Within r²SCAN molecular dynamics, the In knock-on in ordered In₀.₅Ga₀.₅As (CuAu-ordered zinc blende structure, bonded to 4 As, 144-atom cell at 0 K, kicked along [-0.52 -0.3 1], 24° from pointing at a bonded neighbour, on a line that passes 1.1 Å from the As atom 2.4 Å ahead, one trajectory after a recoil of 17.2 eV) is found to have a primary knock-on atom (PKA) kinetic energy Ek at a simulation time of 835.49 fs of 0.09 eV.

The Mo knock-on in MoS₂ (2H polytype, bonded to 6 S, 150-atom cell at 0 K, at r2SCAN+rVV10's lattice, kicked along [-1 0.73 0.27 -0.02], 55° from pointing at a bonded neighbour, on a line that passes 0.8 Å from the Mo atom 3.1 Å ahead, one trajectory after a recoil of 42.8 eV) was studied in r²SCAN molecular dynamics, where its primary knock-on atom (PKA) kinetic energy Ek at a simulation time of 763.85 fs equals 0.32 eV and its primary knock-on atom (PKA) kinetic energy Ek at a simulation time of 1147.28 fs equals 0.02 eV.

The Te knock-on in Sb₂Te₃ (tetradymite structure, bonded to 3 Sb, 140-atom cell at 0 K, at r2SCAN+rVV10's lattice, kicked along [0.09 0.91 -1 0.08], 16° from pointing at a bonded neighbour, on a line that passes 0.8 Å from the Sb atom 2.9 Å ahead, one trajectory after a recoil of 17.2 eV) was studied in r²SCAN molecular dynamics, where its primary knock-on atom (PKA) kinetic energy Ek at a simulation time of 80.04 fs equals 1.95 eV, its primary knock-on atom (PKA) kinetic energy Ek at a simulation time of 117.18 fs equals 1.19 eV, its primary knock-on atom (PKA) kinetic energy Ek at a simulation time of 177.42 fs equals 0.19 eV, its primary knock-on atom (PKA) kinetic energy Ek at a simulation time of 265.59 fs equals 0.10 eV, its primary knock-on atom (PKA) kinetic energy Ek at a simulation time of 393.09 fs equals 0.17 eV and its primary knock-on atom (PKA) kinetic energy Ek at a simulation time of 588.09 fs equals 0.70 eV.

Within r²SCAN molecular dynamics, a recoiling Al atom in AlSb (F-43m) (bonded to 4 Sb, 144-atom cell at 0 K, kicked along [0.34 0.92 -1], 49° from pointing at a bonded neighbour, on a line that passes 1.1 Å from the Al atom 4.2 Å ahead, one trajectory after a recoil of 7.57 eV) is found to have a primary knock-on atom (PKA) kinetic energy Ek at a simulation time of 404.6 fs of 0.01 eV and a primary knock-on atom (PKA) kinetic energy Ek at a simulation time of 609.13 fs of 0.12 eV.

Within r²SCAN molecular dynamics, a recoiling Ga atom in GaN (P63mc) (wurtzite structure, bonded to 4 N, 192-atom cell at 0 K, kicked along [-0.52 1 -0.48 0.13], 41° from pointing at a bonded neighbour, on a line that passes 0.5 Å from the Ga atom 3.2 Å ahead, one trajectory after a recoil of 46.9 eV) is found to have a primary knock-on atom (PKA) kinetic energy Ek at a simulation time of 59.12 fs of 0.85 eV, a primary knock-on atom (PKA) kinetic energy Ek at a simulation time of 87.86 fs of 0.14 eV, a primary knock-on atom (PKA) kinetic energy Ek at a simulation time of 128.75 fs of 0.44 eV, a primary knock-on atom (PKA) kinetic energy Ek at a simulation time of 194.39 fs of 1.53 eV, a primary knock-on atom (PKA) kinetic energy Ek at a simulation time of 291.94 fs of 0.27 eV and a primary knock-on atom (PKA) kinetic energy Ek at a simulation time of 434.96 fs of 0.22 eV.

A recoiling Si atom in Si2N2O (sinoite structure, axes c < b < a, bonded to 3 N and 1 O, 200-atom cell at 0 K, kicked about 3° off [100], 59° from pointing at a bonded neighbour, on a line that passes 1.5 Å from the N atom 0.9 Å ahead, one trajectory after a recoil of 51.4 eV) was studied in r²SCAN molecular dynamics, where its primary knock-on atom (PKA) kinetic energy Ek at a simulation time of 3.6 fs equals 47.25 eV, its primary knock-on atom (PKA) kinetic energy Ek at a simulation time of 4.82 fs equals 45.69 eV, its primary knock-on atom (PKA) kinetic energy Ek at a simulation time of 7.33 fs equals 43.18 eV, its primary knock-on atom (PKA) kinetic energy Ek at a simulation time of 11.23 fs equals 39.00 eV, its primary knock-on atom (PKA) kinetic energy Ek at a simulation time of 16.76 fs equals 34.32 eV and its primary knock-on atom (PKA) kinetic energy Ek at a simulation time of 24.16 fs equals 27.20 eV.

The Sb knock-on in GaSb (F4̄3m) (bonded to 4 Ga, 144-atom cell at 0 K, kicked about 3° off [110], 33° from pointing at a bonded neighbour, on a line that passes 0.2 Å from the Sb atom 4.3 Å ahead, one trajectory after a recoil of 15.7 eV) was studied in r²SCAN molecular dynamics, where its primary knock-on atom (PKA) kinetic energy Ek at a simulation time of 76.39 fs equals 2.42 eV, its primary knock-on atom (PKA) kinetic energy Ek at a simulation time of 117.43 fs equals 0.89 eV, its primary knock-on atom (PKA) kinetic energy Ek at a simulation time of 174.83 fs equals 0.02 eV, its primary knock-on atom (PKA) kinetic energy Ek at a simulation time of 257.33 fs equals 0.07 eV, its primary knock-on atom (PKA) kinetic energy Ek at a simulation time of 384.83 fs equals 1.06 eV and its primary knock-on atom (PKA) kinetic energy Ek at a simulation time of 579.79 fs equals 0.44 eV.

Within r²SCAN molecular dynamics, a recoiling Si atom in SiC (P63mc) (4H polytype, on one of the polytype's inequivalent sites, bonded to 4 C, 192-atom cell at 0 K, kicked about 3° off [11-20], 37° from pointing at a bonded neighbour, on a line that passes 0.2 Å from the Si atom 3.1 Å ahead, one trajectory after a recoil of 56.3 eV) is found to have a primary knock-on atom (PKA) kinetic energy Ek at a simulation time of 415.22 fs of 0.04 eV and a primary knock-on atom (PKA) kinetic energy Ek at a simulation time of 618.98 fs of 0.37 eV.

Within r²SCAN molecular dynamics, a recoiling As atom in AlAs (F-43m) (bonded to 4 Al, 144-atom cell at 0 K, kicked along [-0.2 -1 -0.57], 29° from pointing at a bonded neighbour, on a line that passes 1.2 Å from the Al atom 2.1 Å ahead, one trajectory after a recoil of 29.7 eV) is found to have a primary knock-on atom (PKA) kinetic energy Ek at a simulation time of 6.49 fs of 27.50 eV, a primary knock-on atom (PKA) kinetic energy Ek at a simulation time of 7.82 fs of 26.39 eV, a primary knock-on atom (PKA) kinetic energy Ek at a simulation time of 12.03 fs of 21.83 eV, a primary knock-on atom (PKA) kinetic energy Ek at a simulation time of 18.39 fs of 16.55 eV, a primary knock-on atom (PKA) kinetic energy Ek at a simulation time of 27.73 fs of 13.91 eV and a primary knock-on atom (PKA) kinetic energy Ek at a simulation time of 40.52 fs of 9.71 eV.

Within r²SCAN molecular dynamics, a recoiling In atom in InP (F-43m) (bonded to 4 P, 144-atom cell at 0 K, kicked along [0.34 0.92 -1], 49° from pointing at a bonded neighbour, on a line that passes 1.0 Å from the In atom 4.0 Å ahead, one trajectory after a recoil of 14.3 eV) is found to have a primary knock-on atom (PKA) kinetic energy Ek at a simulation time of 76.85 fs of 3.11 eV, a primary knock-on atom (PKA) kinetic energy Ek at a simulation time of 113.93 fs of 1.47 eV, a primary knock-on atom (PKA) kinetic energy Ek at a simulation time of 169.98 fs of 0.51 eV, a primary knock-on atom (PKA) kinetic energy Ek at a simulation time of 248.25 fs of 0.20 eV, a primary knock-on atom (PKA) kinetic energy Ek at a simulation time of 374.22 fs of 0.20 eV and a primary knock-on atom (PKA) kinetic energy Ek at a simulation time of 560.76 fs of 0.10 eV.